Calculated properties

Pd₃Se₂ [R32, No. 155]
functional: rev-vdW-DF2
formation energy: -0.2 eV atom⁻¹

SrAu3Ni2 [P6/mmm]
functional: MS1
formation energy: -0.3 eV atom⁻¹